Calculated properties

Y2OsC2 in Pnma | DFT (r2SCAN) | N_C,p(EF): 0.086 per eV per atom of any kind